Calculations on rutile TiO2 with 1 N for O and 1 F for O in 16 formula units (lowest arrangement found, stress-free, space group Fmm2, the ideal rutile cell's axes a ≤ b) with DFT (PBEsol) (remark: the same calculation in PBEsol on the r2SCAN+rVV10 structure missed its lab check) yield an electronic dielectric constant along a of 7.15, an electronic dielectric constant ε_∞ along b of 7.15 and a c-axis electronic dielectric constant of 8.57.

Calculations on anatase TiO2 co-doped with 2 Y and 1 W on Ti sites per 8 formula units (most stable configuration found, fully relaxed cell, P1 symmetry, ideal anatase axes with a ≤ b) with DFT (PBEsol) (remark: the same calculation in PBEsol on the r2SCAN+rVV10 structure missed its lab check; the anatase cell is partly reconstructed) yield an electronic dielectric constant along a of 5.45, an electronic dielectric constant ε_∞ along b of 5.66 and a c-axis electronic dielectric constant of 5.00.